1. HF-mediated Si–O bond scission in the SiO2 model cluster Si(OSiH3)(OH)2-OSiH3 in water, with 6 extra explicit water molecules and 1 M etchant, via an associative route: ωB97M-V/SMD//B3LYP-D4 (remark: this method missed its lab check) ΔE‡_elec(gas) contribution to ΔG‡ (25 °C) -32.1 kJ mol⁻¹, implicit solvation term in ΔG‡ (25 °C) 7.6 kJ mol⁻¹, zero-point energy contribution to the Gibbs free energy of activation at 25 °C 19.3 kJ mol⁻¹, ΔH‡_thermal (25 °C, excl. ZPE) -6.0 kJ mol⁻¹, entropy term (-TΔS) of the free energy barrier at 25 °C 70.5 kJ mol⁻¹
2. the aqueous cleavage of the Ge-Ge bond of GeH3-GeH3 (a cluster model of germanium) by F⁻, 3 further explicit waters, etchant at 1 mol/L, direct path with no adduct: ωB97M-V/SMD//B3LYP-D4 (remark: this method missed its lab check; ωB97M-V's barriers for Ge and SiGe are far above those from measured etch rates) ΔE‡_elec(gas) contribution to ΔG‡ (25 °C) 39.2 kJ mol⁻¹, implicit solvation term in ΔG‡ (25 °C) 66.5 kJ mol⁻¹, zero-point energy contribution to the Gibbs free energy of activation at 25 °C -5.6 kJ mol⁻¹, ΔH‡_thermal (25 °C, excl. ZPE) -1.1 kJ mol⁻¹, entropy term (-TΔS) of the free energy barrier at 25 °C 52.7 kJ mol⁻¹
3. the aqueous oxidation of the Ge-Si bond of GeH2(SiH3)-SiH3 (a cluster model of SiGe) by peracetic acid with HF, 3 further explicit waters, etchant at 1 mol/L, its parts already together, one-step oxidation: ωB97M-V/SMD//B3LYP-D4 (remark: this method missed its lab check; ωB97M-V's barriers for Ge and SiGe are far above those from measured etch rates) ΔE‡_elec(gas) contribution to ΔG‡ (25 °C) 83.7 kJ mol⁻¹, implicit solvation term in ΔG‡ (25 °C) -19.9 kJ mol⁻¹, zero-point energy contribution to the Gibbs free energy of activation at 25 °C -1.9 kJ mol⁻¹, ΔH‡_thermal (25 °C, excl. ZPE) 2.2 kJ mol⁻¹, entropy term (-TΔS) of the free energy barrier at 25 °C 46.9 kJ mol⁻¹
4. cleavage of the Si–Si bond in the Si cluster model SiH2(OH)-SiH2SiH3 by aqueous F⁻, with 3 extra explicit water molecules and 1 M etchant, via an associative route: ωB97M-V/SMD//B3LYP-D4 (remark: this method missed its lab check) ΔE‡_elec(gas) contribution to ΔG‡ (25 °C) -118.1 kJ mol⁻¹, implicit solvation term in ΔG‡ (25 °C) 93.9 kJ mol⁻¹, zero-point energy contribution to the Gibbs free energy of activation at 25 °C 11.5 kJ mol⁻¹, ΔH‡_thermal (25 °C, excl. ZPE) -3.6 kJ mol⁻¹, entropy term (-TΔS) of the free energy barrier at 25 °C 61.5 kJ mol⁻¹
5. NH3-promoted Si–C hydrolysis in water of Si(OH)3-CH3 (a cluster model of low-k organosilicate glass), with 3 extra explicit water molecules and 1 M etchant, via an associative route: ωB97M-V/SMD//B3LYP-D4 (remark: this method missed its lab check) ΔE‡_elec(gas) contribution to ΔG‡ (25 °C) 87.4 kJ mol⁻¹, implicit solvation term in ΔG‡ (25 °C) 13.3 kJ mol⁻¹, zero-point energy contribution to the Gibbs free energy of activation at 25 °C 7.6 kJ mol⁻¹, ΔH‡_thermal (25 °C, excl. ZPE) -3.4 kJ mol⁻¹, entropy term (-TΔS) of the free energy barrier at 25 °C 57.7 kJ mol⁻¹
6. the aqueous oxidation of the Si-Si bond of SiH-Si under the dimer of a nine-atom cage cut from Si(100) and capped with H (a cluster model of silicon) by HO2⁻, 3 further explicit waters, etchant at 1 mol/L, multistep oxidation: ωB97M-V/SMD//B3LYP-D4 (remark: this method missed its lab check) ΔE‡_elec(gas) contribution to ΔG‡ (25 °C) -100.1 kJ mol⁻¹, implicit solvation term in ΔG‡ (25 °C) 90.2 kJ mol⁻¹, zero-point energy contribution to the Gibbs free energy of activation at 25 °C 3.5 kJ mol⁻¹, ΔH‡_thermal (25 °C, excl. ZPE) 2.9 kJ mol⁻¹, entropy term (-TΔS) of the free energy barrier at 25 °C 49.0 kJ mol⁻¹
7. B–O bond cleavage in B(OH)F-OSi(OH)3 (a borosilicate glass cluster model) by H3PO4 in aqueous solution, with 3 extra explicit water molecules and 1 M etchant, via an associative route: ωB97M-V/SMD//B3LYP-D4 (remark: this method missed its lab check) ΔE‡_elec(gas) contribution to ΔG‡ (25 °C) 51.9 kJ mol⁻¹, implicit solvation term in ΔG‡ (25 °C) -8.4 kJ mol⁻¹, zero-point energy contribution to the Gibbs free energy of activation at 25 °C 0.2 kJ mol⁻¹, ΔH‡_thermal (25 °C, excl. ZPE) -2.5 kJ mol⁻¹, entropy term (-TΔS) of the free energy barrier at 25 °C 5.6 kJ mol⁻¹
8. Si etch reaction in which HF2⁻(aq) accompanied by NH4⁺(aq) cleaves the Si-Si bond of the model cluster SiH(SiH3)2-SiH3, 3 extra explicit H2O, [preassociated etchant] = 1 M, associative mechanism: ωB97M-V/SMD//B3LYP-D4 (remark: this method missed its lab check) ΔE‡_elec(gas) contribution to ΔG‡ (25 °C) 79.5 kJ mol⁻¹, implicit solvation term in ΔG‡ (25 °C) -4.8 kJ mol⁻¹, zero-point energy contribution to the Gibbs free energy of activation at 25 °C -5.2 kJ mol⁻¹, ΔH‡_thermal (25 °C, excl. ZPE) 0.4 kJ mol⁻¹, entropy term (-TΔS) of the free energy barrier at 25 °C 53.0 kJ mol⁻¹
9. aqueous cleavage of the Si-O bond of Si(CH3)3-OSi(OH)3 (a cluster model of a silylated oxide or low-k film) by F⁻, with 3 extra explicit water molecules and 1 M etchant, via an associative route: ωB97M-V/SMD//B3LYP-D4 (remark: this method missed its lab check) ΔE‡_elec(gas) contribution to ΔG‡ (25 °C) -73.5 kJ mol⁻¹, implicit solvation term in ΔG‡ (25 °C) 75.2 kJ mol⁻¹, zero-point energy contribution to the Gibbs free energy of activation at 25 °C 19.2 kJ mol⁻¹, ΔH‡_thermal (25 °C, excl. ZPE) -7.2 kJ mol⁻¹, entropy term (-TΔS) of the free energy barrier at 25 °C 73.9 kJ mol⁻¹
10. In-O bond breaking by HF2⁻(aq) in In2O3 modeled as an In(OH)F(H2O)-OIn(OH)2(H2O) cluster, 3 additional explicit water molecules, 1 M etchant, pathway in which the metal first binds the incoming group: ωB97M-V/SMD//B3LYP-D4 (remark: this method missed its lab check; rough, as its top isn't a saddle; the metal has fewer neighbors than in many solids, so may react far more easily than its film; the metal may hold too few waters; ωB97M-V's barriers on metals are below measured ones; forms with a further bridge, which can be much lower, were left out) ΔE‡_elec(gas) contribution to ΔG‡ (25 °C) 35.5 kJ mol⁻¹, implicit solvation term in ΔG‡ (25 °C) 5.5 kJ mol⁻¹, zero-point energy contribution to the Gibbs free energy of activation at 25 °C 1.3 kJ mol⁻¹, ΔH‡_thermal (25 °C, excl. ZPE) -2.0 kJ mol⁻¹, entropy term (-TΔS) of the free energy barrier at 25 °C 3.3 kJ mol⁻¹
11. Si-Si bond-breaking attack of OH⁻(aq) on the Si(OH)F2-SiH3 cluster model of silicon, with 3 extra explicit water molecules and 1 M etchant, via an associative route: ωB97M-V/SMD//B3LYP-D4 (remark: this method missed its lab check) ΔE‡_elec(gas) contribution to ΔG‡ (25 °C) 39.9 kJ mol⁻¹, implicit solvation term in ΔG‡ (25 °C) 6.9 kJ mol⁻¹, zero-point energy contribution to the Gibbs free energy of activation at 25 °C -3.3 kJ mol⁻¹, ΔH‡_thermal (25 °C, excl. ZPE) -5.8 kJ mol⁻¹, entropy term (-TΔS) of the free energy barrier at 25 °C 12.8 kJ mol⁻¹
12. the aqueous oxidation of the Si-Si bond of SiH3-SiH3 (a cluster model of silicon) by peracetic acid, 3 further explicit waters, etchant at 1 mol/L, one-step oxidation: ωB97M-V/SMD//B3LYP-D4 (remark: this method missed its lab check) ΔE‡_elec(gas) contribution to ΔG‡ (25 °C) 123.4 kJ mol⁻¹, implicit solvation term in ΔG‡ (25 °C) -55.9 kJ mol⁻¹, zero-point energy contribution to the Gibbs free energy of activation at 25 °C 1.7 kJ mol⁻¹, ΔH‡_thermal (25 °C, excl. ZPE) 0.0 kJ mol⁻¹, entropy term (-TΔS) of the free energy barrier at 25 °C 47.9 kJ mol⁻¹
13. the aqueous cleavage of the Si-Si bond of Si(OH)3-SiH3 (a cluster model of silicon) by OH⁻, no further explicit waters, etchant at 1 mol/L, associative path: ωB97M-V/SMD//B3LYP-D4 (remark: this method missed its lab check; with so few waters the separated reactants lie too high, so the etchant seems too reactive) ΔE‡_elec(gas) contribution to ΔG‡ (25 °C) 21.6 kJ mol⁻¹, implicit solvation term in ΔG‡ (25 °C) 26.1 kJ mol⁻¹, zero-point energy contribution to the Gibbs free energy of activation at 25 °C -0.1 kJ mol⁻¹, ΔH‡_thermal (25 °C, excl. ZPE) -3.6 kJ mol⁻¹, entropy term (-TΔS) of the free energy barrier at 25 °C 8.7 kJ mol⁻¹
14. aqueous cleavage of the Si-O bond of Si(CH3)-O at a corner of the cage Si4O6, whose other corners bear H (a cluster model of a low-k organosilicate) by F⁻, with 3 extra explicit water molecules and 1 M etchant, via an associative route: ωB97M-V/SMD//B3LYP-D4 (remark: this method missed its lab check) ΔE‡_elec(gas) contribution to ΔG‡ (25 °C) -61.7 kJ mol⁻¹, implicit solvation term in ΔG‡ (25 °C) 39.8 kJ mol⁻¹, zero-point energy contribution to the Gibbs free energy of activation at 25 °C 8.0 kJ mol⁻¹, ΔH‡_thermal (25 °C, excl. ZPE) 0.4 kJ mol⁻¹, entropy term (-TΔS) of the free energy barrier at 25 °C 55.5 kJ mol⁻¹
15. the aqueous cleavage of the Si-C bond of Si(OSiH3)2(OH)-CH3 (a cluster model of a low-k organosilicate) by OH⁻, 3 further explicit waters, etchant at 1 mol/L, associative path: ωB97M-V/SMD//B3LYP-D4 (remark: this method missed its lab check) ΔE‡_elec(gas) contribution to ΔG‡ (25 °C) 108.6 kJ mol⁻¹, implicit solvation term in ΔG‡ (25 °C) 33.2 kJ mol⁻¹, zero-point energy contribution to the Gibbs free energy of activation at 25 °C -6.5 kJ mol⁻¹, ΔH‡_thermal (25 °C, excl. ZPE) -3.6 kJ mol⁻¹, entropy term (-TΔS) of the free energy barrier at 25 °C 8.2 kJ mol⁻¹
16. the aqueous cleavage of the In-O bond of [In(OH)3-OSi(OH)3]⁻ (a cluster model of a silicate of In) by F⁻, 3 further explicit waters, etchant at 1 mol/L, a path on which the metal first binds the new group: ωB97M-V/SMD//B3LYP-D4 (remark: this method missed its lab check; continuum solvation is poor at so high a charge; the metal has fewer neighbors than in many solids, so may react far more easily than its film; the metal may hold too few waters; ωB97M-V's barriers on metals are below measured ones; forms with a further bridge, which can be much lower, were left out) ΔE‡_elec(gas) contribution to ΔG‡ (25 °C) 174.0 kJ mol⁻¹, implicit solvation term in ΔG‡ (25 °C) -208.8 kJ mol⁻¹, zero-point energy contribution to the Gibbs free energy of activation at 25 °C 3.7 kJ mol⁻¹, ΔH‡_thermal (25 °C, excl. ZPE) -10.7 kJ mol⁻¹, entropy term (-TΔS) of the free energy barrier at 25 °C 82.9 kJ mol⁻¹
17. HF-mediated Si–O bond scission in the SiO2 model cluster Si(OSiH3)2(OH)-OH in water, with 3 extra explicit water molecules and 1 M etchant, via an associative route: ωB97M-V/SMD//B3LYP-D4 (remark: this method missed its lab check) ΔE‡_elec(gas) contribution to ΔG‡ (25 °C) -0.3 kJ mol⁻¹, implicit solvation term in ΔG‡ (25 °C) -10.4 kJ mol⁻¹, zero-point energy contribution to the Gibbs free energy of activation at 25 °C 9.2 kJ mol⁻¹, ΔH‡_thermal (25 °C, excl. ZPE) -3.2 kJ mol⁻¹, entropy term (-TΔS) of the free energy barrier at 25 °C 60.1 kJ mol⁻¹
18. the aqueous cleavage of the Al-O bond of Al(OH)F(H2O)-OAl(OH)2(H2O) (a cluster model of Al2O3) by H2O2 (keeping its O-O bond), 3 further explicit waters, etchant at 1 mol/L, a path on which the metal first binds the new group: ωB97M-V/SMD//B3LYP-D4 (remark: this method missed its lab check; the metal has fewer neighbors than in many solids, so may react far more easily than its film; the metal may hold too few waters; ωB97M-V's barriers on metals are below measured ones; forms with a further bridge, which can be much lower, were left out) ΔE‡_elec(gas) contribution to ΔG‡ (25 °C) 101.6 kJ mol⁻¹, implicit solvation term in ΔG‡ (25 °C) -55.0 kJ mol⁻¹, zero-point energy contribution to the Gibbs free energy of activation at 25 °C -3.2 kJ mol⁻¹, ΔH‡_thermal (25 °C, excl. ZPE) -2.6 kJ mol⁻¹, entropy term (-TΔS) of the free energy barrier at 25 °C 5.0 kJ mol⁻¹
19. aqueous Si–N cleavage in a silicon nitride cluster model (ring Si(NH2)2NH(SiH2NH)2, site Si(NH2)2-NH, etchant H3PO4), with 3 extra explicit water molecules and 1 M etchant, via an associative route: ωB97M-V/SMD//B3LYP-D4 (remark: this method missed its lab check; ωB97M-V's Si-N barriers are far below those from measured etch rates) ΔE‡_elec(gas) contribution to ΔG‡ (25 °C) 39.2 kJ mol⁻¹, implicit solvation term in ΔG‡ (25 °C) -30.9 kJ mol⁻¹, zero-point energy contribution to the Gibbs free energy of activation at 25 °C 0.8 kJ mol⁻¹, ΔH‡_thermal (25 °C, excl. ZPE) -2.0 kJ mol⁻¹, entropy term (-TΔS) of the free energy barrier at 25 °C 6.8 kJ mol⁻¹
20. breaking of the Si-N bond of the SiN_x model cluster Si(NHSiH3)2(OH)-NHSiH3 by the H3PO4/H3O⁺ pair in water, 3 extra explicit H2O, [preassociated etchant] = 1 M, associative mechanism: ωB97M-V/SMD//B3LYP-D4 (remark: this method missed its lab check; ωB97M-V's Si-N barriers are far below those from measured etch rates) ΔE‡_elec(gas) contribution to ΔG‡ (25 °C) -29.8 kJ mol⁻¹, implicit solvation term in ΔG‡ (25 °C) -7.4 kJ mol⁻¹, zero-point energy contribution to the Gibbs free energy of activation at 25 °C 14.7 kJ mol⁻¹, ΔH‡_thermal (25 °C, excl. ZPE) -0.5 kJ mol⁻¹, entropy term (-TΔS) of the free energy barrier at 25 °C 58.8 kJ mol⁻¹
21. the aqueous cleavage of the Si-H bond of Si(SiH3)3-H (a cluster model of silicon) by NH2O⁻, 3 further explicit waters, etchant at 1 mol/L, associative path: ωB97M-V/SMD//B3LYP-D4 (remark: this method missed its lab check) ΔE‡_elec(gas) contribution to ΔG‡ (25 °C) -14.4 kJ mol⁻¹, implicit solvation term in ΔG‡ (25 °C) 38.6 kJ mol⁻¹, zero-point energy contribution to the Gibbs free energy of activation at 25 °C -0.8 kJ mol⁻¹, ΔH‡_thermal (25 °C, excl. ZPE) 0.8 kJ mol⁻¹, entropy term (-TΔS) of the free energy barrier at 25 °C 51.9 kJ mol⁻¹
22. aqueous cleavage of the Al-N bond of [Al(OH)3-NH2]⁻ (a cluster model of AlN in an alkali) by F⁻, 3 additional explicit water molecules, 1 M etchant, pathway in which the metal first binds the incoming group: ωB97M-V/SMD//B3LYP-D4 (remark: this method missed its lab check; continuum solvation is poor at so high a charge; the metal has fewer neighbors than in many solids, so may react far more easily than its film; the metal may hold too few waters; ωB97M-V's barriers on metals are below measured ones) ΔE‡_elec(gas) contribution to ΔG‡ (25 °C) 80.8 kJ mol⁻¹, implicit solvation term in ΔG‡ (25 °C) -41.2 kJ mol⁻¹, zero-point energy contribution to the Gibbs free energy of activation at 25 °C -3.9 kJ mol⁻¹, ΔH‡_thermal (25 °C, excl. ZPE) -0.5 kJ mol⁻¹, entropy term (-TΔS) of the free energy barrier at 25 °C 3.5 kJ mol⁻¹
23. Si–C bond cleavage in the SiC or SiCO cluster model Si(CH2SiH3)2F-CH2SiH3 by HF2⁻ in aqueous solution, 3 extra explicit H2O, [etchant] = 1 M, direct route, no adduct: ωB97M-V/SMD//B3LYP-D4 (remark: this method missed its lab check; B3LYP-D4 and ωB97M-V disagree, so the saddle may be misplaced) ΔE‡_elec(gas) contribution to ΔG‡ (25 °C) 48.8 kJ mol⁻¹, implicit solvation term in ΔG‡ (25 °C) 52.4 kJ mol⁻¹, zero-point energy contribution to the Gibbs free energy of activation at 25 °C -0.3 kJ mol⁻¹, ΔH‡_thermal (25 °C, excl. ZPE) 2.9 kJ mol⁻¹, entropy term (-TΔS) of the free energy barrier at 25 °C 49.9 kJ mol⁻¹
24. aqueous cleavage of the Si-O bond of Si(OH)-O at a corner of the cage Si4O6, whose other corners bear H (a cluster model of SiO2) by acid hydrolysis with H3O⁺, with 3 extra explicit water molecules and 1 M etchant, via an associative route: ωB97M-V/SMD//B3LYP-D4 (remark: this method missed its lab check; probably too high, as the hydronium must stay beside the bond) ΔE‡_elec(gas) contribution to ΔG‡ (25 °C) -28.1 kJ mol⁻¹, implicit solvation term in ΔG‡ (25 °C) 35.4 kJ mol⁻¹, zero-point energy contribution to the Gibbs free energy of activation at 25 °C 3.4 kJ mol⁻¹, ΔH‡_thermal (25 °C, excl. ZPE) -2.6 kJ mol⁻¹, entropy term (-TΔS) of the free energy barrier at 25 °C 59.7 kJ mol⁻¹
25. aqueous Si-F bond hydrolysis in the halogen-etched Si model cluster Si(SiH3)3-F, associative route in pure H₂O, 6 explicit waters in addition to the reactants: ωB97M-V/SMD//B3LYP-D4 (remark: this method missed its lab check) ΔE‡_elec(gas) contribution to ΔG‡ (25 °C) 27.1 kJ mol⁻¹, implicit solvation term in ΔG‡ (25 °C) -14.2 kJ mol⁻¹, zero-point energy contribution to the Gibbs free energy of activation at 25 °C -2.7 kJ mol⁻¹, ΔH‡_thermal (25 °C, excl. ZPE) -2.0 kJ mol⁻¹, entropy term (-TΔS) of the free energy barrier at 25 °C 54.1 kJ mol⁻¹
26. Si(CH3)3–NHSiH3 + H2O (aqueous Si–N cleavage, SiCN cluster model), in neat water with 3 additional explicit waters, direct route without adduct formation: ωB97M-V/SMD//B3LYP-D4 (remark: this method missed its lab check; ωB97M-V's Si-N barriers are far below those from measured etch rates) ΔE‡_elec(gas) contribution to ΔG‡ (25 °C) 129.2 kJ mol⁻¹, implicit solvation term in ΔG‡ (25 °C) -59.6 kJ mol⁻¹, zero-point energy contribution to the Gibbs free energy of activation at 25 °C 5.3 kJ mol⁻¹, ΔH‡_thermal (25 °C, excl. ZPE) -1.3 kJ mol⁻¹, entropy term (-TΔS) of the free energy barrier at 25 °C 47.1 kJ mol⁻¹
27. HF-mediated Si–N bond scission in the SiCN model cluster Si(CH3)(NH2)2-NHSiH3 in water, with 3 extra explicit water molecules and 1 M etchant, via an associative route: ωB97M-V/SMD//B3LYP-D4 (remark: this method missed its lab check; probably overstates the barrier, as another protonated group would leave first; ωB97M-V's Si-N barriers are far below those from measured etch rates) ΔE‡_elec(gas) contribution to ΔG‡ (25 °C) 142.3 kJ mol⁻¹, implicit solvation term in ΔG‡ (25 °C) -71.0 kJ mol⁻¹, zero-point energy contribution to the Gibbs free energy of activation at 25 °C -3.2 kJ mol⁻¹, ΔH‡_thermal (25 °C, excl. ZPE) -0.1 kJ mol⁻¹, entropy term (-TΔS) of the free energy barrier at 25 °C -1.7 kJ mol⁻¹
28. the aqueous cleavage of the Sn-O bond of Sn(OH)3-OSn(OH)3 (a cluster model of SnO2) by HF, 3 further explicit waters, etchant at 1 mol/L, a path on which the metal first binds the new group: ωB97M-V/SMD//B3LYP-D4 (remark: this method missed its lab check; the metal has fewer neighbors than in many solids, so may react far more easily than its film; the metal may hold too few waters; ωB97M-V's barriers on metals are below measured ones; forms with a further bridge, which can be much lower, were left out) ΔE‡_elec(gas) contribution to ΔG‡ (25 °C) 20.1 kJ mol⁻¹, implicit solvation term in ΔG‡ (25 °C) 26.6 kJ mol⁻¹, zero-point energy contribution to the Gibbs free energy of activation at 25 °C -0.1 kJ mol⁻¹, ΔH‡_thermal (25 °C, excl. ZPE) -2.5 kJ mol⁻¹, entropy term (-TΔS) of the free energy barrier at 25 °C 4.8 kJ mol⁻¹
29. the aqueous cleavage of the Si-N bond of SiCl(OH)2-NHSiH3 (a cluster model of nitride with leftover Cl) by H3PO4, 3 further explicit waters, etchant at 1 mol/L, associative path: ωB97M-V/SMD//B3LYP-D4 (remark: this method missed its lab check; ωB97M-V's Si-N barriers are far below those from measured etch rates) ΔE‡_elec(gas) contribution to ΔG‡ (25 °C) -127.1 kJ mol⁻¹, implicit solvation term in ΔG‡ (25 °C) 91.9 kJ mol⁻¹, zero-point energy contribution to the Gibbs free energy of activation at 25 °C 11.7 kJ mol⁻¹, ΔH‡_thermal (25 °C, excl. ZPE) -4.4 kJ mol⁻¹, entropy term (-TΔS) of the free energy barrier at 25 °C 66.5 kJ mol⁻¹
30. Si-O bond-breaking step in the aqueous etch of Si(CH3)3-OSiH3 (low-k organosilicate glass cluster model) by two HF, 1 M pre-complexed etchant, +3 explicit H2O, direct reaction, no adduct formed: ωB97M-V/SMD//B3LYP-D4 (remark: this method missed its lab check) ΔE‡_elec(gas) contribution to ΔG‡ (25 °C) 57.9 kJ mol⁻¹, implicit solvation term in ΔG‡ (25 °C) -28.5 kJ mol⁻¹, zero-point energy contribution to the Gibbs free energy of activation at 25 °C 3.1 kJ mol⁻¹, ΔH‡_thermal (25 °C, excl. ZPE) -1.0 kJ mol⁻¹, entropy term (-TΔS) of the free energy barrier at 25 °C 56.9 kJ mol⁻¹
31. the aqueous cleavage of the Si-Si bond of SiF2-Si on an edge of a ten-atom cage cut from silicon and capped with H, as on a (100) face (a cluster model of silicon) by water, 3 further explicit waters, in pure water, associative path: ωB97M-V/SMD//B3LYP-D4 (remark: this method missed its lab check) ΔE‡_elec(gas) contribution to ΔG‡ (25 °C) 74.3 kJ mol⁻¹, implicit solvation term in ΔG‡ (25 °C) -67.7 kJ mol⁻¹, zero-point energy contribution to the Gibbs free energy of activation at 25 °C 2.6 kJ mol⁻¹, ΔH‡_thermal (25 °C, excl. ZPE) 0.1 kJ mol⁻¹, entropy term (-TΔS) of the free energy barrier at 25 °C 44.2 kJ mol⁻¹
32. Si–Ge bond oxidation in Si(GeH3)F2-GeH3 (SiGe cluster model) by aqueous H2O2, stepwise oxidative pathway, 1 M etchant, 3 added explicit waters: ωB97M-V/SMD//B3LYP-D4 (remark: this method missed its lab check; ωB97M-V's barriers for Ge and SiGe are far above those from measured etch rates) ΔE‡_elec(gas) contribution to ΔG‡ (25 °C) 10.0 kJ mol⁻¹, implicit solvation term in ΔG‡ (25 °C) 8.5 kJ mol⁻¹, zero-point energy contribution to the Gibbs free energy of activation at 25 °C -0.2 kJ mol⁻¹, ΔH‡_thermal (25 °C, excl. ZPE) -3.1 kJ mol⁻¹, entropy term (-TΔS) of the free energy barrier at 25 °C 61.1 kJ mol⁻¹